Calculated properties

lithium oxide (111) [Fm-3m] on top of gallium oxide (0001) [R-3c] / r2SCAN+rVV10 with HSE06 band edges / valence-band offset (Li2O minus Ga2O3) 1.08 eV / conduction-band offset (Li2O minus Ga2O3) 3.12 eV
SrZrN2 (10-14) [R-3m] on gallium arsenide (110) [F-43m] / r2SCAN+rVV10 / W_sep 0.758 J m-2 / shortest nearest-neighbor distance across the interface 1.93 Å / potential step due to the interface dipole -1.92 eV
Im-3m Fe(110) on Fm-3m PbSe(110) / r2SCAN+rVV10 / shortest nearest-neighbor distance across the interface 2.36 Å / potential step due to the interface dipole 0.756 eV
P4/mbm V3B2(100) on I-42d CuBSe2(110) / r2SCAN+rVV10 / shortest nearest-neighbor distance across the interface 1.68 Å / potential step due to the interface dipole -1.26 eV
SrTa2Sb2O9 (Fmm2) / DFT (PBEsol) / volume per atom 13.8 Å³ per atom
rhodium (100) [Fm-3m] on sodium yttrium sulfide (10-14) [R-3m], fit 3 / r2SCAN+rVV10 (remark: this method failed a lab check: work of separation) / W_sep 1.82 J m-2
lithium (110) [Im-3m] on ZrPtGe (100) [Pnma], fit 4 / r2SCAN+rVV10 / W_sep 2.35 J m-2 / shortest nearest-neighbor distance across the interface 2.48 Å / work function difference (Li minus ZrPtGe) -1.67 eV
Mo2GaC (0001) [P6_3/mmc] on zinc tin phosphide (110) [I-42d] / r2SCAN+rVV10 / shortest nearest-neighbor distance across the interface 2.35 Å / potential step due to the interface dipole 0.178 eV